{"compound": "MnFe3CoNi", "space_group": "P4mm, #99", "system": "(110) facet, 6.9 Å slab", "method": "DFT-PBEsol", "remark": "doubtful", "nearest-neighbor distance averaged over all atoms [angstrom]": 2.401, "film thickness t from the outermost nuclear positions [angstrom]": 5.415, "min. internuclear distance [angstrom]": 2.334}
{"compound": "Ce5Si3", "space_group": "I4/mcm, #140", "method": "HLE17", "remark": "doubtful", "max. atomic spin moment m_s [μ_B]": 1.679}
{"compound": "Pt5P2", "space_group": "C2/c, #15", "method": "DFT (r2SCAN)", "cell parameter a [angstrom]": 10.87, "b [angstrom]": 5.410, "c [angstrom]": 7.465, "mass density [g/cm3]": 15.92, "nearest-neighbor distance averaged over all atoms [angstrom]": 2.316, "β (conventional cell) [degrees]": 99.61}
{"compound": "Heusler ErPd2Sn", "system": "(110) facet, 4.7 Å slab", "method": "DFT-PBEsol", "electron work function [eV]": 3.08}
{"compound": "Li2BF5", "space_group": "Fddd, #70", "system": "Zn at the B position, site fraction 1/4", "method": "WC", "total spin magnetic moment of the cell [μ_B]": 1, "max. atomic spin moment m_s [μ_B]": 0.225}
{"compound": "AgInGa2", "space_group": "P4/mmm", "system": "neutral Ga-on-Ag antisite, 32-atom cell", "method": "r2SCAN+D3(BJ)", "mean density of states in a window of roughly ±0.4 eV centred on E_F [states/eV per atom]": 0.342}
{"compound": "MoNiP", "space_group": "Pnma", "method": "hybrid DFT (HSE06)", "mean density of states in a window of roughly ±0.4 eV centred on E_F [states/eV per atom]": 0.511}
{"compound": "TiIrCoSi", "space_group": "F-43m", "method": "DFT-PBEsol", "remark": "not the ground state", "average volume per atom [Å^3/atom]": 12.8}
{"compound": "La4PdAg3", "space_group": "P4/mmm, #123", "system": "(110) facet, 13.2 Å slab", "method": "AM05", "remark": "doubtful", "mean density of states in a window of roughly ±0.2 eV centred on E_F [states/eV per atom]": 1.047}
{"compound": "BaLaAu2Sn2", "space_group": "P-3m1, #164", "method": "DFT-PBEsol", "lowest optical-branch frequency at the BZ center (negative for an imaginary mode) [1/cm]": -25.27}
{"compound": "Mg5Ag6Al", "space_group": "C2/m, #12", "method": "DFT (LDA)", "mean density of states in a window of roughly ±0.4 eV centred on E_F [states/eV per atom]": 0.271}
{"compound": "HfGaS", "space_group": "P4/nmm, #129", "system": "neutral missing Hf atom, 24-atom cell, μ_i = μ_i(pure element)", "method": "DFT-PBEsol", "E_form [eV]": 3.85}
{"compound": "ordered Si0.5Ge0.5", "space_group": "Cm, #8", "system": "(010) facet, hydrogen-terminated film, 7.9 Å thick", "method": "DFT (r2SCAN)", "ionization energy [eV]": 4.71}
{"compound": "CdHg3S2Te2", "space_group": "R3m, #160", "system": "(11-20) facet, 10.9 Å slab", "method": "HISS", "E_vac − E_CBM [eV]": 4.45}
{"compound": "NaLiTa2S4", "space_group": "P-3m1, #164", "method": "DFT-PBEsol", "remark": "without LO-TO splitting", "top zone-centre optical mode [1/cm]": 430}
{"compound": "C11b Ti2Pd", "system": "Y at the Ti position, site fraction 1/18", "method": "OFR2", "mean density of states in a window of roughly ±0.4 eV centred on E_F [states/eV per atom]": 0.785}